First-principles data

## Ag2CaSc [P4/mmm]
r2SCAN results
reflectivity (450 nm): 44 %
reflectivity (550 nm): 53 %
reflectivity (633 nm): 56 %
reflectivity (650 nm): 56 %